DFT (r2SCAN) run on rubidium scandium thallium iodide (RbScTl2I6) [R3], Mg_Tl (site 1 of 2), site fraction 1/6 finished: net spin moment of the cell = 1 μB, largest spin moment on one atom = 0.561 μB
DFT (PBEsol) run on zircon-type LuVO4 [I41/amd], Al substituting for V, 1 in 6 finished: net spin moment of the cell = 2 μB, largest spin moment on one atom = 0.323 μB